At the PBEsol on HSE06 geometries level, a substitutional aluminum impurity at the silicon site in 4H-SiC in P63mc (4H polytype, charge 0, spin 1/2, on the hexagonal site of Si, about C1 symmetry, nucleus: C with 4 Si at 1.89 to 1.90 Å, 6.07 Å from the atom with the most spin) (remark: the cell is far too small for this state; sensitive to the k-mesh; rough, as it's sensitive to the k-mesh) shows an isotropic HFCC for ¹³C of 1.95 MHz and a ¹³C anisotropic hyperfine parameter b (A∥ = a + 2b) of 3.74 MHz.